Computed values

| Crystal | Space group | System | Functional | Remark | Result |
|---|---|---|---|---|---|
| peroxide defect formed by hole self-trapping (charge state +2) in amorphous In-Ga-Zn-O (In:Ga:Zn = 1:3:2) | - | in a few-Å radius around an O site at the VB edge (original nearest neighbors Ga 1.82 Å, Zn 1.91 Å, Zn 2.07 Å), E_F at the CB edge, perfect film as reference | HISS | a learned potential made the glass; not checked against measurements, and a related check on crystals missed; one site in one model | formation energy of the defect in the +2 charge state 5.05 eV |
| bare copper(111) | - | reaction SiH2I2 → SiH2I* + I* at a full inhibitor layer of aniline (bound by aniline → C6H6N* + ½ H2; 5.4 per nm²), 1.48 nm² surface unit cell | r2SCAN+rVV10 | not checked against measurements; from a constrained structure, not a true saddle | E_TS relative to the separated reactants 3.00 eV; activation barrier from the adsorbed state 3.30 eV |
| AlMe2Cl adsorbed on a free monolayer of WSe2 | - | 0.66 intact molecules per nm² | r2SCAN+rVV10 | not checked against measurements | adsorption energy referenced to ½ [Me2AlCl]2 0.15 eV |
| hafnium | P6₃/mmc, hexagonal | Hf vacancy migration, self-diffusion | PBEsol on r2SCAN geometries | - | intrinsic diffusion activation energy (equilibrium vacancies) 3.27 eV |
| vanadium nitride | P6̄m2, hexagonal | Co hopping between interstitial positions | r2SCAN | not checked against measurements | migration barrier in all three dimensions 2.69 eV; formation energy of the highest transition state for Co migration, referenced to bulk Co 10.13 eV |
| SiH₂Br₂(ads) on the mixed Si–Ti termination of C54-TiSi₂(131) (unit cell edges a < b < c) | - | - | optB88-vdW//rev-vdW-DF2 | the same calculation in rev-vdW-DF2 missed its lab check; an adsorbate has partly split; some starts fell apart, so it may be short-lived | chemisorption or physisorption energy (negative if bound) -2.01 eV; E_form (ref. HBr(g), SiH₄(g), H₂(g)) -3.58 eV |
| Cl-passivated Si(111) (one Cl per top-layer Si) | - | recoil ejection of SiCl from the surface, recoil: 8.435 eV to whole SiCl, direction: outward normal, Si-Si bonds to surface: 3, depth of group's Si below highest atom: 2.06 Å, cell: 1.15 nm², temperature: 0 K, one trajectory | r2SCAN molecular dynamics | - | surface-normal KE of SiCl at 10.17 fs 7.57 eV; surface-normal KE of SiCl at 21.46 fs 5.55 eV; surface-normal KE of SiCl at 36.68 fs 3.15 eV; surface-normal KE of SiCl at 53.64 fs 1.92 eV; surface-normal KE of SiCl at 78.43 fs 1.18 eV; surface-normal KE of SiCl at 106.38 fs 0.82 eV |
| Al(CH₃)F₂ adsorbate on Ru(0001) | - | - | optB88-vdW//rev-vdW-DF2 | the same calculation in rev-vdW-DF2 missed its lab check on binding energies; some starts fell apart, so it may be short-lived | free energy of adsorption with harmonic vibrational contributions at 200 °C and 10 Pa -0.16 eV; free energy of adsorption with harmonic vibrational contributions at 300 °C and 10 Pa 0.10 eV; free energy of adsorption with harmonic vibrational contributions at 400 °C and 10 Pa 0.35 eV |
| [SnCl₃]⁻ dissolved in water | - | singlet trigonal-pyramidal species | ωB97M-V/SMD//B3LYP-D4 with no outer waters | - | net atomic charge of tin from intrinsic atomic orbitals 0.79 e; average IAO charge per Cl ligand -0.60 e |
| 4-layer stack of H-MoTe2 in AbA BcB CaC AcA stacking | - | anion positions in capital letters, lowest atomic plane first | LDA | not checked against measurements; the LDA lacks long-range dispersion | interlayer binding energy per unit area per interface 14.30 meV/Å² |
| CuCl⁻ formation through loss of neutral C₂H₄ in DEA to gaseous CuCl(C₂H₄) | - | - | B2GP-PLYP-D3(BJ)//ωB97X-D3(BJ) | not checked against measurements | thermochemical reaction threshold ΔE(0 K) 0.44 eV |
| amorphous In-Ga-Zn oxide (In:Ga:Zn = 2:1:1) | - | In atom (bonded to 5 O; to 4 O without the defect; 2.91 Å from the defect) at an O vacancy holding two H (charge +2; as one H on metal and a hydroxyl; the missing O was bonded to 3 In and 1 Zn; nearest metals Zn at 1.8 Å, In at 2.1 Å, In at 2.4 Å, In at 2.4 Å and Ga at 3.8 Å) | r2SCAN | not checked against measurements; a learned potential made the glass; without the cell's charged background, about 0.2 eV higher per unit of positive charge; with the core hole its sign may differ | In 1s BE shift (initial state only) vs. mean In BE of the defect-free film 0.44 eV; initial-state ΔBE(In 1s) vs. the same atom without the defect 0.24 eV |
| gas-phase reaction AlH2(NH2) → AlH + NH3 | - | - | PBE0-D3(BJ) | - | imaginary frequency of the transition state (absolute value) 1474 1/cm; breaking Al-H bond length in the transition state 1.704 Å; breaking Al-N bond length in the transition state 1.904 Å; forming N-H bond length in the transition state 1.447 Å |
| bixbyite indium(III) oxide | Ia3̄, cubic | La replacing In, In site symmetry C2, defect charge 0, N_def = 1e20 cm^-3, temperature 300 K, relaxation-time approx. | r2SCAN + T-matrix and Boltzmann transport | this method missed its lab check | phonon frequency at 50% thermal conductivity accumulation 1.4 THz; MFP below which phonons contribute 50% of the lattice thermal conductivity 110 nm |
| hafnium silicate | I4₁/amd, tetragonal | Y–H complex (Y_Hf–Hᵢ), charge 0, C1 symmetry, local vibrational mode: the highest of 4, mainly a stretch of O-H | PBEsol at r2SCAN's lattice | rough, as the stretch pulls hard on its neighbours | ω_harm 2938 1/cm |
| gas-phase ligand-exchange reaction RuOF₄ + Al(CH₃)₃ → RuO(CH₃)F₃ + Al(CH₃)₂F | - | - | PW6B95-D3(BJ)//ωB97X-D3(BJ) (ωB97X-V for some structures) | not checked against measurements | activation enthalpy ΔH‡ at 298 K for the singlet pathway from isolated reactants -39.1 kJ/mol |
| dissociation of adsorbed NH₃ into adsorbed NH₂ and H on Mo(110) | - | - | rev-vdW-DF2 | not checked against measurements | ΔE_rxn (species adsorbed separately) -0.83 eV |
| a-HfO₂ slab with 6.7 surface OH per nm² | - | reaction MoCl5 → MoCl4* + Cl* at a full inhibitor layer of ethanol (bound by EtOH + OH* → C2H5O* + H2O; 5.9 per nm²), 1.19 nm² slab cell, gas phase at 10 Pa | transition-state theory on r2SCAN+rVV10 | not checked against measurements; from a constrained structure, not a true saddle; one patch of a glass that a learned potential made; with estimated vibrations | log10(A / s⁻¹) for the reaction from the adsorbed state at 400 °C 10.7; log10 of the first-order rate constant for reaction of the adsorbed species, in s⁻¹, at 400 °C 2.4 |
| [Al(H₂O)₆]³⁺ + C₂H₃O₂⁻ ⇌ [Al(C₂H₃O₂)(H₂O)₅]²⁺ + H₂O in water | - | ligand, in any protonation state: acetate | DLPNO-CCSD(T)/CBS//B3LYP-D4 plus ωB97M-V/SMD solvation with no outer waters | the same calculation in ωB97M-V/SMD missed its lab check; the method's mean absolute error on like measurements is 9.5 log units | lg K for complex formation at 25 °C 13.7 |
| 2×1-reconstructed clean Si(001) surface at −3.0% biaxial in-plane strain | - | reaction Sb (second layer) + Si (top layer) → Sb (top layer) + Si (second layer) (direct exchange between the top two layers; the two bonded atoms swap places directly, with no adatom or vacancy to help), surface cell area 2.22 nm² | transition-state theory on r2SCAN+rVV10 | not checked against measurements | log10 k (k in s⁻¹) at 400 °C 9.3; log10 k (k in s⁻¹) at 600 °C 10.2; log10 k (k in s⁻¹) at 800 °C 10.7; log10 k (k in s⁻¹) at 1000 °C 11.1 |
| Al | Fm-3m | randomly placed interstitial N atoms, 2.9 per 100 lattice sites | PBEsol | - | typical nearest-neighbour N–N separation 5.58 Å; typical distance d(N–Al) to the closest Al atom 1.87 Å; typical nearest-neighbour Al–Al separation 2.81 Å |
| interstitial N₂ molecule in a-InGaO with In:Ga = 1:2 | - | E_F = E_CBM, with respect to N₂(g) | HSE06 (relaxed in HSE06) | a learned potential made the glass; not checked against measurements; without dispersion | standard deviation of the defect formation energy over void-adjacent sites (q = 0) 0.40 eV |
| a-Al₂O₃ slab with 7.2 surface OH per nm² | - | dicarbonyl(methylcyclopentadienyl)(nitrosyl)molybdenum adsorbed on a full inhibitor layer of aniline (bound by aniline + OH* → C6H6N* + H2O; 4.5 per nm²), less one molecule per cell,, 1.11 nm² slab cell, gas phase at 10 Pa | transition-state theory on optB88-vdW//r2SCAN+rVV10 | not checked against measurements; one patch of a glass that a learned potential made; the slab has a lower form; with estimated vibrations | lg θ_eq for molecular adsorption at 250 °C, with no reactions considered -6.9 |
| the aqueous equilibrium [Ru(H2O)6]³⁺ + C2H6O2 ⇌ [Ru(C2H6O2)(H2O)4]³⁺ + 2 H2O | - | ligand, in any protonation state: ethylene glycol | r2SCAN-D4/SMD//B3LYP-D4 with 12 explicit outer waters | the same calculation in ωB97M-V/SMD missed its lab check; the method's mean absolute error on like measurements is 1.9 log units | lg K for complex formation at 25 °C 1.5 |
| decomposition of chemisorbed or physisorbed CHNH₂ to surface-bound CNH₂ and H on Al/Co-terminated CoAl(110) | - | - | RPBE//rev-vdW-DF2 | not checked against measurements | ΔE_rxn (species adsorbed separately) -1.06 eV |
| S at the Σ5 (001) twist grain boundary in fcc Ir | - | one impurity atom per 0.74 nm² | PBEsol | the same calculation in r2SCAN missed its lab check | ΔE_seg for the most stable segregation site, bulk Ir substitutional reference (negative = attractive) -1.63 eV |
| ZB gallium arsenide | - | As vacancy, charge +2, spin 1/2, about C3v symmetry, nucleus: Ga with 4 As at 2.45 to 2.49 Å, 3.84 Å from the atom with the most spin, mean of 6 alike | PBEsol on HSE06 geometries | this charge is never the stable one; the isotropic part lacks core polarization | A_iso(⁶⁹Ga) 32.4 MHz; ⁶⁹Ga anisotropic hyperfine parameter b (A∥ = a + 2b) 1.43 MHz |
| Sb-substituted Si (Fd-3m, dopant site fraction 3.12%, dopant density 1.5×10²¹ cm⁻³) | - | neutral dopants in a periodic supercell, undoped r2SCAN lattice parameters, without SOC | TASK on r2SCAN geometries | not checked against measurements | ε_F − ε_c 0.383 eV |
| CH4 adsorbed on Ge(100)-(2×1), with one Cl on each dimer atom | - | coverage 0.78 per nm², intact | r2SCAN+rVV10 | - | net Bader charge of the adsorbate 0.00 e; adsorption-induced vacuum level shift -0.01 eV |
| dissociative ionization of gaseous BH₂(NH₂) by electron impact to give BH₂ + NH₂⁺ + 2 e⁻ | - | - | PBE0-D3(BJ)//ωB97X-D3(BJ) | not checked against measurements | thermochemical reaction threshold ΔE(0 K) 17.04 eV |
| gas-phase reaction RuO4 → RuO3 + O | - | - | a collision-limit estimate on r2SCAN-D4//PBE0-D3(BJ) | not checked against measurements | log10(k∞,max/s⁻¹) at 200 °C -31.5; log10(k∞,max/s⁻¹) at 300 °C -22.8; log10(k∞,max/s⁻¹) at 400 °C -16.7 |
| Li2PdGa | F-43m | - | RPBE + Boltzmann transport with electron-phonon scattering | the same calculation in r2SCAN missed its lab check on Hall coefficients for a constant mean free path | 295 K ordinary Hall coeff. (low field, − for electrons, + for holes) 0.883 ×10⁻¹⁰ m³/C; phonon-limited Hall mobility μ_H at 295 K 9.1 cm² V⁻¹ s⁻¹ |